Within r2SCAN+rVV10, C17H13NO3 (P-1, No. 2) is found to have a hole mass (at 4° from [1−1−1]) of 4.1 m_e and a hole mass (at 6° from [11−1]) of 18 m_e. C11H13BrN2O (P21, No. 4) was studied in r2SCAN+rVV10, where its hole mass (at 25° from the normal to the bc plane) equals 12 m_e and its hole mass (along b) equals 31 m_e. Fe1 Rb4 S4 (P42/nmc, No. 137) was studied in r2SCAN+rVV10, where its hole mass (in the ab plane) equals 2.2 m_e and its hole mass (along c) equals 4.5 m_e. Within DFT (r2SCAN), Na4 O5 Se1 (I4, No. 79) is found to have a hole mass (in the ab plane) of 18 m_e and a hole mass (along c) of 32 m_e. Within r2SCAN+U, Mg6NiCoO8 (P4/mmm) is found to have a hole mass (in the ab plane) of 3.3 m_e and a hole mass (along c) of 37 m_e. Within r2SCAN+rVV10, Ac1 Ag1 S1 Se1 (R-3m, No. 166) is found to have a hole mass (in the ab plane) of 1.6 m_e and a hole mass (along c) of 1.6 m_e. Within r2SCAN+U+rVV10, Cs1 I6 Np1 V1 (P312, No. 149) is found to have a hole mass (in the ab plane) of 4.0 m_e. Br6 Cd1 Cr1 Cs2 (I4/mmm, No. 139) was studied in r2SCAN+U+rVV10, where its hole mass (in the ab plane) equals 1.8 m_e and its hole mass (along c) equals 1.1 m_e. Within DFT (r2SCAN), Na2 O7 P2 Pd1 (C2/c, No. 15) is found to have a hole mass (along c) of 2.2 m_e. Within r2SCAN+rVV10, Al1 Ga1 Se4 Sr1 (P4/nbm, No. 125) is found to have a hole mass (in the ab plane) of 0.72 m_e and a hole mass (along c) of 1.2 m_e. Cs2 Fe1 S4 Ti1 (Fddd, No. 70) was studied in r2SCAN+rVV10, where its hole mass (along a) equals 1.7 m_e and its hole mass (along b) equals 49 m_e. Within r2SCAN+rVV10, PbFCl-type barium fluorobromide is found to have a hole mass (in the ab plane) of 2.3 m_e and a hole mass (along c) of 6.0 m_e.